Calculated properties

HSE06 predicts that SrCaZr2O6 (space group Pmc21) has a calculated band gap of 5.5 eV.

HSE06 predicts that GaZn2Lu3 (space group P4/mmm, #123) (cell parameters taken from Y3Zn2Ga) has a calculated band gap of 0.0 eV.

HSE06+D3(BJ) gives SnTiZrS6 (space group P3m1, #156) (+2% [11-20] uniaxial strain, lateral dimensions fixed) a calculated band gap of 1.1 eV.

PBEsol gives AgAlSeTe (space group I212121) a calculated band gap of 1.0 eV.

vdW-DF-C09 predicts that tetragonal germanium dioxide (sheared by +1.5% between the [001] and [110] axes) has a calculated band gap of 0.8 eV. In the lab, unstrained GeO2 (rutile, P42/mnm) shows a band gap of 4.68 eV.

MVS predicts that CdMgTe2 (space group I-42d, #122) has a calculated band gap of 3.1 eV.

HISS gives In3Li (space group I4/mmm, #139) a calculated band gap of 0.0 eV.

SOGGA11 gives Pt3Ni4Co2 (space group C2/m, #12) a calculated band gap of 0.0 eV.

HSE06 gives RaPtBr6 (space group R-3m) a calculated band gap of 2.1 eV.

HSE06 gives Pb2NiN2 (space group I4/mmm) (on the lattice of Ca2NiN2) a calculated band gap of 0.0 eV.

WC predicts that Bi4Se3O4 (space group Amm2) has a calculated band gap of 0.4 eV.

PBEsol+SOC gives Ag3Pt (space group P6_3/mmc, #194) a calculated band gap of 0.0 eV.